{"formula": "AlSb", "sg": "Cmcm", "xc": "DFT (PBEsol)", "density of states within about 0.2 eV of the Fermi level [states/eV per atom]": 0.339, "mean Fermi velocity [10⁵ m/s]": 8.403}
{"formula": "CrGeTe₂", "sg": "Pnnm", "case": "(001) facet, 8.1 Å thin film", "xc": "DFT (PBE)", "density of states within about 0.2 eV of the Fermi level [states/eV per atom]": 0.272, "spin polarisation near the Fermi level [%]": 98.87, "largest spin moment on one atom [μB]": 3.591}
{"formula": "ZrTiN2", "sg": "R-3m", "case": "(11-20) surface, 4.7 Å film", "xc": "DFT-LDA", "remark": "doubtful", "density of states within about 0.2 eV of the Fermi level [states/eV per atom]": 0.548}
{"formula": "orthorhombic CoTe₂", "case": "(001) facet, 5.9 Å thin film", "xc": "DFT (PBE)", "remark": "doubtful", "density of states within about 0.2 eV of the Fermi level [states/eV per atom]": 0.606, "spin polarisation near the Fermi level [%]": -34.22}